Calculated properties

Within r2SCAN ΔSCF, a Ga atom (neighbours O at 1.80, 1.80 and 1.80 Å; H at 1.68 Å; nearest metal Ga at 3.03 Å; 1.68 Å from the defect) at an O vacancy holding one H (charge +1; as H on metal; the missing O was bonded to 2 Ga and 1 Zn; nearest metals Ga at 1.8 Å, Ga at 1.8 Å, Zn at 2.6 Å, Zn at 3.2 Å and Ga at 3.4 Å) in amorphous InGaZnO_x (In/Ga/Zn molar ratio 1/3/6) (remark: not checked against measurements; a learned potential made the glass; without the cell's charged background, about 0.2 eV higher per unit of positive charge) is found to have a gallium 2p core-level binding energy minus its mean value in the film without defects of 0.14 eV.

Within LAK on r2SCAN geometries, an O atom (bonded to 2 In and 1 Ga; 3.46 Å from the defect) at an O vacancy holding two H (charge 0; as one H on metal and a hydroxyl; the missing O was bonded to 2 In and 1 Ga; nearest metals Ga at 1.9 Å, In at 2.3 Å, In at 2.5 Å, Zn at 3.2 Å and Zn at 3.8 Å) in amorphous InGaZnO_x (In/Ga/Zn molar ratio 5/1/6) (remark: such values missed their lab check; a learned potential made the glass; it may ionize in a larger cell) is found to have a NQCC C_Q for ¹⁷O of 5.33 MHz.

Mg on Ga's site next to Zn on Ga's site in β-Ga2O3 [C2/m] (charge -1, spin 1/2, on the Ga site with 4 O at a mean 1.84 Å and the Ga site with 6 O at a mean 2.00 Å, about C1 symmetry, nucleus: Ga with 6 O at 1.94 to 2.10 Å, 3.4 Å from the atom with the most spin) was studied in HSE06 (remark: the isotropic part lacks core polarization), where its ⁶⁹Ga principal hyperfine coupling constant (smallest in magnitude) equals -9.95 MHz, its ⁶⁹Ga A-tensor eigenvalue of intermediate magnitude equals -11.1 MHz and its ⁶⁹Ga principal hyperfine coupling constant (largest in magnitude) equals -11.3 MHz.

Within r2SCAN + Kubo-Greenwood on PBEsol geometries, amorphous Ti$_{48}$C$_{12}$N$_{40}$ (a-Ti$_{48}$C$_{12}$N$_{40}$) (melt-quenched, static structure) (remark: this method missed its lab check on glasses; some light atoms bonded to each other; a learned potential made the glass) is found to have a residual resistivity ρ$_{0}$ of 294 uOhm cm.

An O atom (bonded to 1 In and 3 Zn; 3.69 Å from the defect) at interstitial H (charge -1; as a hydroxyl; nearest metals In at 2.6 Å, Zn at 2.6 Å, In at 2.6 Å, In at 2.9 Å and Zn at 2.9 Å) in non-crystalline In-Zn oxide of metal composition In:Zn = 1:1 was studied in LAK on r2SCAN geometries (remark: such values missed their lab check; a learned potential made the glass; metals trap two of the electrons, and in HSE06 such forms are almost never as stable as charge +1; includes a lasting rearrangement of the glass), where its NQCC C_Q for ¹⁷O equals 3.64 MHz.

Within harmonic transition-state theory on optB88-vdW//rev-vdW-DF2, decomposition of adsorbed CH$_{3}$OH to adsorbed CH$_{3}$ and adsorbed OH on the Ir(100) surface (remark: the same calculation in rev-vdW-DF2 missed its lab check on barriers) is found to have a log10 of the rate constant of the forward reaction in s⁻¹ at 200 °C of -1.9, a log10 of the rate constant of the forward reaction in s⁻¹ at 300 °C of 0.8, a log10 of the rate constant of the forward reaction in s⁻¹ at 400 °C of 2.7, a log10 of the site-normalized backward rate constant in s⁻¹ at unit coverages, 300 °C of -4.5 and a log10 of the probability of reaction per surface impingement from the gas at 300 °C of -9.0.

Within r2SCAN+rVV10, 6-atom Fe nanocluster on adsorbate-free beta-Si$_{3}$N$_{4}$(0001) (no chemical reaction with the support) (remark: this method missed its lab check; its magnetic state differs between methods; the surface is metastable, as it has a lower form; the flat form isn't level) is found to have an energy change on going from the flat-lying to the heaped or upright form of 1.03 eV.

Within r2SCAN with a full core hole, an O atom (of a hydroxyl; neighbours Zn at 2.01 Å (which has 4 O), Zn at 2.01 Å (4 O), Zn at 2.04 Å (4 O); H at 0.977 Å; 0.98 Å from the defect) at interstitial H (charge +1; as a hydroxyl; nearest metals Zn at 2.4 Å, Zn at 2.5 Å, Zn at 2.6 Å, Zn at 2.6 Å and Ga at 2.8 Å) in non-crystalline Ga-Zn oxide of metal composition Ga:Zn = 1:5 (remark: such values missed their lab check; a learned potential made the glass) is found to have an O K-edge XAS onset shift vs. the same atom in the defect-free structure of 2.09 eV and a shift in the center of gravity of the O K-edge absorption relative to the same atom without the defect of 0.63 eV.

C$_\text{O}$ in o-HfO$_{2}$ [Pca2$_{1}$] (at the O site with 4 Hf neighbors (average distance 2.18 Å), spin moment 0 μB in the +2 charge state and 1 μB in the +1 charge state, with the +1 charge state in a metastable structure) was studied in HISS (remark: it has rearranged away from the named sites), where its ΔQ (+2/+1) equals 3.57 amu^½ Å and its maximum displacement of any atom between the q = +2 and q = +1 geometries equals 0.17 Å.

Ru replacing Ni at the coincidence-site interface joining the (110) face of NiAl to the (110) face of body-centred cubic Ta (areal solute density 1/0.70 nm⁻², commensurate 2:3 surface cells, θ = 0°, ε(Ta) = 0.1%, 0.1%) was studied in PBEsol (remark: not checked against measurements; an idealized interface, with no sites tried inside the Ta), where its solute binding energy at the most stable site relative to a substitutional site in bulk NiAl, negative if bound equals -0.18 eV.

A C atom (in C4H10Ga; bonded to 2 H, C and Ga; one of 2 alike) of reacted GaEt3 (split into C4H10Ga (on O) and C2H5CuO (with CuO from the slab, with no bond to the surface)) on clean Cu$_{2}$O(111) (adsorption density 0.81 nm⁻²) was studied in PBEsol ΔSCF on r2SCAN+rVV10 geometries (remark: not checked against measurements; another termination may be more stable; the surface is metastable, as it has a lower form; includes a rearrangement of the slab; other products may be lower), where its C 1s CLS relative to C bonded to 2 H, C and Ga in gas-phase TEGa equals -0.71 eV.

Within binary-encounter-Bethe (BEB) theory on Hartree-Fock orbitals with an ωB97M-V threshold, gaseous Cu(nacnac)(SMe2) (name: (dimethyl sulfide)(N,N'-dimethyl-2,4-pentanediiminato)copper) (remark: not checked against measurements) is found to have a total electron-impact ionization cross section at 8 eV of 0.645 Å², a total electron-impact ionization cross section at 10 eV of 1.43 Å², a total electron-impact ionization cross section at 12 eV of 2.48 Å², a total electron-impact ionization cross section at 15 eV of 4.72 Å², a total electron-impact ionization cross section at 20 eV of 10.8 Å² and a total electron-impact ionization cross section at 30 eV of 20.7 Å².

Within r2SCAN-D4/SMD//B3LYP-D4, acid attack by aqueous H3O⁺ on the silicon nitride model cluster SiF3-NHSi(OH)3 with hydrolysis of its Si–N bond (extra explicit waters: 3, etchant: 1 M, mechanism: associative) (remark: this method missed its lab check) is found to have a ΔG(separated reactants → adduct IM3) at 25 °C of 1.6 kJ/mol, a ΔG(isolated reactants → Si–N cleavage TS4) at 25 °C of 17.0 kJ/mol and a Gibbs free energy change from the separated reactants to the product complex at 25 °C of -35.0 kJ/mol.

GaN (P63mc) with Mn on 2.78% of the Ga sites (1.2×10²¹ cm⁻³) (periodic array of neutral dopants, at the undoped r2SCAN lattice, site symmetry 3m, no spin-orbit coupling) was studied in LAK on r2SCAN geometries (remark: not checked against measurements), where its calculated doping-induced band gap change between the host-like band edges equals 0.131 eV.

Within r2SCAN ΔSCF on HSE06+D3(BJ) geometries, a W atom (bonded to 5 S at 2.37 to 2.40 Å; 2.4 Å from the defect's centre; 3.0 Å into the monolayer WS2 from the other interface) at an S vacancy (charge 0; 1.5 Å into the monolayer WS2 from the interface) in a stack of 1L WS$_{2}$ covered by amorphous HfO$_{2}$ (remark: atoms' shifts narrowly missed their lab check; one small model of the interface) is found to have a W 4f binding energy shift with respect to the same atom without the defect of -0.07 eV.

The Mg$_\text{Ga}$-B$_\text{Ga}$ complex in wurtzite GaN [P6$_{3}$mc] (minimum-energy configuration at every charge state) was studied in DD-r2SCAN (remark: not checked against measurements), where its lowest eigenvalue of the elastic dipole tensor in charge state -1, with the Fermi level at the VBM (positive for lattice expansion) equals -14.6 eV, its middle of the three eigenvalues of the elastic dipole P, charge state q = -1, Fermi level pinned at the VBM, P > 0 for expansion equals -12.2 eV and its highest elastic dipole principal value for the defect with charge -1, Fermi level at the top of the valence band (expansion positive) equals -11.9 eV.

Within RPBE//r2SCAN+rVV10, the reaction H2O(g) → O(surface) + H2(g) on O/Ta(110) with 3.3 O atoms nm⁻² adsorbed on the originally clean surface (0.92 nm² supercell) (remark: r2SCAN+rVV10 missed its lab check) is found to have an average reaction energy from zero to this coverage of -2.29 eV.

Si on As's site at the Al core of the 30° Shockley partial in AlAs [F$\bar{4}$3m] (Burgers vector 1/6⟨112⟩, line along ⟨110⟩, glide plane (111), core structure: glide set, with its core atoms paired along the line, one defect per 16.1 Å of line) was studied in HSE06 on r2SCAN geometries (remark: not checked against measurements; includes the potential of a charged line, which depends on the cell), where its core-site defect level (+1/-1) above bulk E$_{v}$ equals 1.23 eV.

Si$_{3}$Ge:Be (P-4m2, [Be] = 7.5×10²⁰ cm⁻³, 2.08% of Si sites) (ordered alloy, periodic array of neutral dopants, site beside 2 Si and 2 Ge, at the undoped r2SCAN lattice, a competing form, moved to the site beside 4 Si, site symmetry -42m) was studied in r2SCAN (remark: not checked against measurements), where its energy relative to the preferred form with site symmetry mm2 equals 0.19 eV, its mean nearest-neighbour distance of beryllium equals 2.231 Å and its shift of Be away from its nominal lattice site equals 0.00 Å.

The Sn$_\text{Ge}$-N$_\text{Ge}$ complex in Ge-I (total spin moment of 0 μB in the +1 charge state and 1 μB in the 0 charge state) was studied in HSE06 (remark: such values missed their lab check), where its emission bandwidth at 0 K for electron capture by a center of charge +1 equals 0.05 eV and its spectral width of the emission at T = 0 K (h⁺ capture, initial q = 0) equals 0.06 eV.

Within HSE06, the Sc$_\text{Al}$-Ca$_\text{Al}$ complex in wurtzite AlN (charge 0, spin 1/2, about C1 symmetry, nucleus: Al with 4 N at 1.86 to 1.90 Å, 1.9 Å from the atom with the most spin) is found to have a ²⁷Al nuclear quadrupole coupling constant (NQCC) of 6.42 MHz, an asymmetry parameter η of 0.68, a local spin population from Voronoi analysis of -0.004 electrons, a s-orbital spin population in the atom's PAW sphere of -0.003 electrons, a net p-electron spin within the atom's projector augmented-wave sphere of -0.006 electrons and a d contribution to the site's PAW-sphere spin magnetisation of 0.003 electrons.

oxygen vacancy near the a-La$_{2}$O$_{3}$/a-HfO$_{2}$ interface (at a depth of 3.2 Å in amorphous HfO$_{2}$ from interface 2, 3-fold coordinated by Hf) was studied in HSE06 (remark: one site in one model), where its total spin magnetic moment (q = 0) equals 0.00 μ_B and its minimum Hf–Hf distance across the vacancy (q = 0) equals 3.33 Å.

the reaction Rh(Me-amd)(CO)2* → Rh(CH3NC(CH3)NCH2)(CO)2* + H* on Rh(111) precovered with 10.2 H per nm² (1.57 nm² cell, Me-amd: N,N'-dimethylacetamidinate) was studied in RPBE//rev-vdW-DF2, where its E$_{TS}$ − E(gas-phase reactant) equals -0.11 eV and its transition-state destabilisation relative to the clean surface, both energies referenced to the gas (positive = less stable) equals 0.45 eV.

Within RPBE//rev-vdW-DF2, the reaction Ni(CH2CHCH2)2* → Ni(CH2CHCH2)* + CH2CHCH2* on Ni-terminated δ-Ni2Si(100) (axes b < a < c) precovered with 6.7 CH3 per nm² (supercell area of 1.05 nm²) (remark: the layer rearranges into a higher form than its reference, and a lower one may exist; DFT didn't follow the whole path; the reactant is unbound in this method, so this means little) is found to have a barrier height from the adsorbed reactant to the transition state of 2.78 eV.